With r2SCAN, with a whole hole, we obtain for OsRb₂O₂F₄ (space group C2/m) (element: F, hole: whole) a first inflection point of the F K-edge with a full core hole of 684.8 eV, a F K-edge first-peak energy with a full core hole of 685.2 eV, an absorption cross-section at the first F K-edge peak with a full core hole of 0.618 Mb and a F K-edge XANES main peak position with a full core hole of 685.2 eV.